First-principles data

Compound & System & Theory & Remark & Fermi level above the amorphous ZrO$_{2}$ VBM at which charge states +1 and 0 have equal formation energy [eV] \\
\hline
interstitial O atom in the vicinity of the a-ZrO$_{2}$/a-Al$_{2}$O$_{3}$ interface & depth 4.4 Å in amorphous ZrO$_{2}$ measured from interface 2, bonds to 2 O and 1 Zr in the +2 charge state and to 3 Zr in the -2 state & HISS & one site in one model; the same calculation in HSE06 missed its lab check & 1.85 \\